Simulation summary

| Formula | Space group | System | Method | Remark | Ordinary low-field Hall coefficient R_H at 295 K (negative for electrons) [×10⁻¹⁰ m³/C] |
|---|---|---|---|---|---|
| SrMg | Pm-3m | r2SCAN structure | LAK + Boltzmann transport with a constant mean free path | the same calculation in r2SCAN missed its lab check | 0.981 |
| CaIn | #221 | at the r2SCAN equilibrium geometry | r2SCAN with spin–orbit coupling + Boltzmann transport with a constant relaxation time | the same calculation in r2SCAN missed its lab check on Hall coefficients for a constant mean free path; the lattice has imaginary phonons at 295 K in one or more functionals; the mean Hall coefficient's sign depends on the scattering that is assumed | -0.173 |